triclinic BeCdSn4Zn2Te8 (P-1)
functional: PET-OMAD-S (machine-learned potential)
Voigt–Reuss–Hill shear modulus: 19.48 GPa
Young's modulus (Voigt–Reuss–Hill average): 51.79 GPa
frequency of the highest optical mode at Γ in the computed cell: 175.8 cm-1
Voigt-Reuss-Hill Poisson ratio ν_VRH: 0.329
longitudinal wave velocity of the polycrystalline aggregate: 3.341 km/s
speed of sound (shear waves, polycrystal): 1.686 km/s

monoclinic Nb5GaSn2 (C2/c), neutral vacancy on the Sn sublattice (V_Sn), 32-atom supercell, referenced to the pure elements
functional: PBEsol
E_form: 3.55 eV